First-principles data

PtNiCuAl3 in Amm2 was studied in SG4, where its calculated band gap equals 0.0 eV.
Within HISS, Ag$_{2}$PtZr in Cmcm (cell parameters taken from ZrPtPd$_{2}$) is found to have a calculated band gap of 0.0 eV.
Within LDA, Zn$_{4}$N in Pm$\bar{3}$m is found to have a calculated band gap of 0.0 eV.
Within HSEsol, AlSr$_{3}$O in Pm$\bar{3}$m (cell parameters taken from Sr$_{3}$InO) is found to have a calculated band gap of 0.0 eV.
Within GW (G0W0@HSE06), AuScGe in F$\bar{4}$3m is found to have a calculated band gap of 0.5 eV.
Within HSE12+SOC, MoRuTi$_{2}$N$_{4}$ in P$\bar{6}$m2 is found to have a calculated band gap of 0.0 eV.
In$_{2}$AgIr in Pmmm was studied in SOGGA, where its calculated band gap equals 0.0 eV.
Within AM05, Si$_{5}$C$_{3}$ in I$\bar{4}$2m (uniaxial strain ε = -1.5% along [001]) (remark: doubtful: the gap is so narrow that the bands may be crossed or inverted) is found to have a calculated band gap of 0.1 eV.
As$_{4}$Se$_{4}$Br$_{3}$Cl in Cm (cell parameters taken from Sb$_{4}$Se$_{4}$Br$_{3}$Cl) was studied in HISS, where its calculated band gap equals 1.5 eV.
Measurements on CdSe (phase not stated) find a band gap of 1.74 eV (direct, approximate). CdSe in Fm-3m was studied in MS-PBEl, where its calculated band gap equals 0.0 eV.
In$_{6}$N$_{4}$PAs in P3m1 was studied in r2SCAN+D4, where its calculated band gap equals 0.0 eV.
VK$_{3}$O$_{8}$ in I$\bar{4}$2m was studied in mTASK, where its calculated band gap equals 2.2 eV.